Crystal & System & Theory & Remark & log10(R_Cu(111)/R_SiO$_{2}$) for uptake at 350 °C \\
\hline
bare Cu(111) versus amorphous SiO2 with 4.1 OH per nm² & initial uptake of HfI4 after the inhibitor pyridine (100 Pa; a full layer wherever it stays), precursor at 10 Pa & transition-state theory on r²SCAN+rVV10 (no better than guessing on published processes) & this method missed its lab check on sticking probabilities; first steps on ideal surfaces, not a film's selectivity; one patch of a glass that a learned potential made; the reference surface relaxed to a lower form; the slab has a lower form; this approach missed its lab check on selectivity; uptake on Cu(111) is rough & 0.0 \\